DFT results

r2SCAN+rVV10 predicts that CsH<sub>3</sub>Mg (R-3m, no. 166) has a net spin moment of 0.00 μ_B/atom.
DFT (PBEsol) gives LiMg4In (Amm2) an electrical resistivity due to phonon scattering at 300 K along the least resistive direction of 6.59 micro-ohm cm, a resistivity anisotropy ρ<sub>max</sub>/ρ<sub>min</sub> of 1.43, a resistivity due to phonon scattering at 77 K, calculated with Ziman's formula of 1.23 micro-ohm cm, a temperature coefficient of the phonon-limited resistivity at 300 K of 0.36 % per K, a Drude relaxation time at 300 K of 14.8 fs and a ħω_p (PBEsol) of 6.57 eV.
DFT (r2SCAN) predicts that Li<sub>2</sub>N<sub>2</sub>Th (P-3, no. 147) has an electron effective mass of 1.48 m₀.
r2SCAN, from the Fermi surface gives PtTe (R-3m) a mean intraband plasma frequency of 4.82 eV.
PBEsol, fully quasi-harmonic predicts that BNZr<sub>2</sub> (Cmcm, no. 63) has a PBEsol orientation-averaged coefficient of linear thermal expansion α at 300 K in the full quasiharmonic approximation of 5.6 10⁻⁶/K.
r2SCAN+rVV10 predicts that Cd<sub>3</sub>Cu<sub>2</sub>Pd<sub>2</sub>Sn (R-3m, no. 166) has a ρ of 10.14 g/cm³, an energy relative to competing phases of 41 meV per atom, a cohesive energy E<sub>c</sub> of 3.30 eV atom⁻¹ and a density of states at the Fermi energy of 0.30 per eV per atom.
a calculation of effective masses (r2SCAN on HSE06's structure, without spin-orbit coupling) predicts that CuNbSe<sub>4</sub>Tl<sub>2</sub> (C2, no. 5) has an average hole effective mass of 1.54 m₀, a conduction-band density of states effective mass of 0.97 m₀, an electron effective mass in the lightest direction of 0.83 m₀, a m*<sub>e</sub> along the heaviest axis of 1.42 m₀, a splitting between the lowest and next conduction bands at the conduction band minimum of 0.56 eV and a DOS effective mass m<sub>d</sub>* for holes of 2.79 m₀.
DFT (r2SCAN) gives CaO<sub>3</sub>Sn (Imma, no. 74) an energy relative to competing phases of 30 meV per atom.
DFT (PBEsol) gives NbSi (Cmcm, no. 63) a volume per atom of 15.1 A^3/atom.
DFT (PBEsol) predicts that TlAlMo2O8 (P-3m1) has an enthalpy of formation of -2.11 eV atom⁻¹.
r2SCANh predicts that La3TlC (Pm-3m) has an enthalpy of formation of -0.46 eV atom⁻¹.
hybrid DFT (HSE06) gives BrGaTe (P3m1, no. 156) a computed direct band gap of 2.55 eV.
DFT (r2SCAN) predicts that AsO<sub>3</sub>Sb (P2<sub>1</sub>, no. 4) has an ion-clamped dielectric constant of 4.23.
r2SCAN, of the electrons alone, at long wavelengths gives BiMg<sub>3</sub>N (Pm-3m, no. 221) a birefringence magnitude of 0.000 and an optical refractive index of 3.441.
r2SCAN+rVV10 gives Cs2BiCl3F2 (Cmcm) a ρ of 4.60 g/cm³, an energy relative to competing phases of 65 meV per atom and a cohesive energy E<sub>c</sub> of 3.46 eV atom⁻¹.
DFT (r2SCAN) gives Na2PtO3 (C2/m) a computed energy band gap of 1.87 eV.